First-principles data

Cr$_4$Fe (I4/m, No. 87)
functional: PBEsol+DMFT
maximum dynamically screened moment of a d shell in the paramagnetic state: 0.959 Bohr magnetons
maximum short-time (τ = 0) d-shell moment: 1.995 Bohr magnetons
quasiparticle mass enhancement factor m*/m$_b$: 1.694

D03 Fe$_3$Al, lead-on-aluminum substitution (PbAl), doped with 12.5% lead
functional: PBEsol+DMFT
maximum dynamically screened moment of a d shell in the paramagnetic state: 2.356 Bohr magnetons
maximum short-time (τ = 0) d-shell moment: 2.633 Bohr magnetons

Fe$_4$CoPd$_2$Ni (I4/mmm, No. 139)
functional: PBEsol+DMFT
maximum dynamically screened moment of a d shell in the paramagnetic state: 2.387 Bohr magnetons
maximum short-time (τ = 0) d-shell moment: 2.676 Bohr magnetons

Ta$_4$WC$_2$N$_3$ (P3m1, No. 156), niobium-on-tantalum substitution (NbTa) (site 2 of 4), 1 out of 16
functional: PBEsol+DMFT
maximum dynamically screened moment of a d shell in the paramagnetic state: 0.000 Bohr magnetons
maximum short-time (τ = 0) d-shell moment: 1.619 Bohr magnetons

Sc$_3$Ru$_3$Ge$_2$Si (P-62m, No. 189)
functional: PBEsol+DMFT
maximum dynamically screened moment of a d shell in the paramagnetic state: 0.043 Bohr magnetons
maximum short-time (τ = 0) d-shell moment: 1.446 Bohr magnetons
quasiparticle mass enhancement factor m*/m$_b$: 1.096

MnCo$_6$P$_4$ (P-6m2, No. 187), neutral cobalt vacancy (VCo) (11-fold site), supercell of 33 atoms
functional: PBEsol+DMFT
maximum dynamically screened moment of a d shell in the paramagnetic state: 3.542 Bohr magnetons
maximum short-time (τ = 0) d-shell moment: 3.695 Bohr magnetons

L21 MnCo$_2$Sn, lead-on-tin substitution (PbSn), 1 out of 8
functional: PBEsol+DMFT
maximum dynamically screened moment of a d shell in the paramagnetic state: 3.578 Bohr magnetons
maximum short-time (τ = 0) d-shell moment: 3.723 Bohr magnetons

chalcopyrite ZnSiP$_2$ (I-42d, No. 122), rhodium-on-silicon substitution (RhSi), doped with 25% rhodium
functional: PBEsol+DMFT
maximum dynamically screened moment of a d shell in the paramagnetic state: 0.082 Bohr magnetons
maximum short-time (τ = 0) d-shell moment: 1.156 Bohr magnetons

WIrNi$_4$ (F-43m, No. 216)
functional: PBEsol+DMFT
maximum dynamically screened moment of a d shell in the paramagnetic state: 0.141 Bohr magnetons
maximum short-time (τ = 0) d-shell moment: 1.040 Bohr magnetons
quasiparticle mass enhancement factor m*/m$_b$: 1.536

NiAuSn$_4$ (P4/mmm, No. 123)
functional: PBEsol+DMFT
maximum dynamically screened moment of a d shell in the paramagnetic state: 0.041 Bohr magnetons
maximum short-time (τ = 0) d-shell moment: 0.952 Bohr magnetons
quasiparticle mass enhancement factor m*/m$_b$: 1.074

HfIrCoIn (F-43m, No. 216)
functional: PBEsol+DMFT
maximum dynamically screened moment of a d shell in the paramagnetic state: 0.787 Bohr magnetons
maximum short-time (τ = 0) d-shell moment: 1.543 Bohr magnetons

Zr$_2$TiNbN$_4$ (P4mm, No. 99), chlorine-on-nitrogen substitution (ClN) (next to 4 Nb, 1 Ti and 1 Zr), 1 out of 16
functional: PBEsol+DMFT
maximum dynamically screened moment of a d shell in the paramagnetic state: 0.126 Bohr magnetons
maximum short-time (τ = 0) d-shell moment: 1.614 Bohr magnetons

delafossite AgGaO$_2$ (R-3m, No. 166), chromium-on-gallium substitution (CrGa), doped with 14.3% chromium
functional: PBEsol+DMFT
maximum dynamically screened moment of a d shell in the paramagnetic state: 2.942 Bohr magnetons
maximum short-time (τ = 0) d-shell moment: 3.078 Bohr magnetons

V2Se (P4/nmm), sheet, 2 layers
functional: PBEsol+DMFT
maximum dynamically screened moment of a d shell in the paramagnetic state: 0.293 Bohr magnetons
maximum short-time (τ = 0) d-shell moment: 1.907 Bohr magnetons
quasiparticle mass enhancement factor m*/m$_b$: 1.307

HfCoAl$_2$ (P4/mmm, No. 123)
functional: PBEsol+DMFT
maximum dynamically screened moment of a d shell in the paramagnetic state: 0.320 Bohr magnetons
maximum short-time (τ = 0) d-shell moment: 1.357 Bohr magnetons

Co2NiCuAl4 (P4mm)
functional: PBEsol+DMFT
maximum dynamically screened moment of a d shell in the paramagnetic state: 0.217 Bohr magnetons
maximum short-time (τ = 0) d-shell moment: 1.331 Bohr magnetons

ScFe4Ga (F-43m)
functional: PBEsol+DMFT
maximum dynamically screened moment of a d shell in the paramagnetic state: 1.437 Bohr magnetons
maximum short-time (τ = 0) d-shell moment: 2.201 Bohr magnetons

MnAl4 (I4/m), (110) surface, 4.4 Å film
functional: PBEsol+DMFT
maximum dynamically screened moment of a d shell in the paramagnetic state: 2.551 Bohr magnetons
maximum short-time (τ = 0) d-shell moment: 2.920 Bohr magnetons

Y2Mo2O7 (Fd-3m)
functional: PBEsol+DMFT
maximum dynamically screened moment of a d shell in the paramagnetic state: 1.671 Bohr magnetons
maximum short-time (τ = 0) d-shell moment: 2.147 Bohr magnetons

MnFe$_4$Ni$_5$ (P4/m, No. 83)
functional: PBEsol+DMFT
maximum dynamically screened moment of a d shell in the paramagnetic state: 3.016 Bohr magnetons
maximum short-time (τ = 0) d-shell moment: 3.319 Bohr magnetons

Mn$_5$Si(10-10) slab (P-62m, No. 189), d$_{slab}$ = 3.7 Å
functional: PBEsol+DMFT
maximum dynamically screened moment of a d shell in the paramagnetic state: 3.319 Bohr magnetons
maximum short-time (τ = 0) d-shell moment: 3.517 Bohr magnetons

AlB2-type CrB$_2$, beryllium-on-chromium substitution (BeCr), 1 out of 8
functional: PBEsol+DMFT
maximum dynamically screened moment of a d shell in the paramagnetic state: 1.096 Bohr magnetons
maximum short-time (τ = 0) d-shell moment: 2.158 Bohr magnetons

LaCoSb$_2$(101) slab (P4/nmm, No. 129), d$_{slab}$ = 8.0 Å
functional: PBEsol+DMFT
maximum dynamically screened moment of a d shell in the paramagnetic state: 0.596 Bohr magnetons
maximum short-time (τ = 0) d-shell moment: 1.490 Bohr magnetons
quasiparticle mass enhancement factor m*/m$_b$: 1.726

ilmenite CdSnO$_3$, manganese-on-tin substitution (MnSn), 1 out of 8
functional: PBEsol+DMFT
maximum dynamically screened moment of a d shell in the paramagnetic state: 3.000 Bohr magnetons
maximum short-time (τ = 0) d-shell moment: 3.199 Bohr magnetons

Y2RuFe3 (P63/mmc), (10-10) surface, 4.4 Å film
functional: PBEsol+DMFT
maximum dynamically screened moment of a d shell in the paramagnetic state: 2.284 Bohr magnetons
maximum short-time (τ = 0) d-shell moment: 2.572 Bohr magnetons

MnGaGe (P4/nmm), Sn substituting for Ga, 1 in 8
functional: PBEsol+DMFT
maximum dynamically screened moment of a d shell in the paramagnetic state: 2.599 Bohr magnetons
maximum short-time (τ = 0) d-shell moment: 3.023 Bohr magnetons

Zr3VS8 (R-3m), sheet, 1 layer
functional: PBEsol+DMFT
maximum dynamically screened moment of a d shell in the paramagnetic state: 1.068 Bohr magnetons
maximum short-time (τ = 0) d-shell moment: 1.896 Bohr magnetons
quasiparticle mass enhancement factor m*/m$_b$: 1.954

ZrRhCuSi$_2$ (I-4m2, No. 119)
functional: PBEsol+DMFT
maximum dynamically screened moment of a d shell in the paramagnetic state: 0.069 Bohr magnetons
maximum short-time (τ = 0) d-shell moment: 1.129 Bohr magnetons
quasiparticle mass enhancement factor m*/m$_b$: 1.026

Mg$_2$MnIr$_5$B$_2$ (P4/mbm, No. 127), ruthenium-on-iridium substitution (RuIr) (4-fold site), 1 out of 20
functional: PBEsol+DMFT
remark: not the ground state
maximum dynamically screened moment of a d shell in the paramagnetic state: 3.185 Bohr magnetons
maximum short-time (τ = 0) d-shell moment: 3.430 Bohr magnetons

TlNi$_3$O$_6$(010) slab (C2/m, No. 12), d$_{slab}$ = 8.4 Å
functional: PBEsol+DMFT
maximum dynamically screened moment of a d shell in the paramagnetic state: 0.997 Bohr magnetons
maximum short-time (τ = 0) d-shell moment: 1.389 Bohr magnetons

TiNbMnRu (F-43m)
functional: PBEsol+DMFT
maximum dynamically screened moment of a d shell in the paramagnetic state: 0.077 Bohr magnetons
maximum short-time (τ = 0) d-shell moment: 1.880 Bohr magnetons
quasiparticle mass enhancement factor m*/m$_b$: 1.202

L12 CrPt$_3$ (Pm-3m, No. 221)
functional: PBEsol+DMFT
maximum dynamically screened moment of a d shell in the paramagnetic state: 3.358 Bohr magnetons
maximum short-time (τ = 0) d-shell moment: 3.643 Bohr magnetons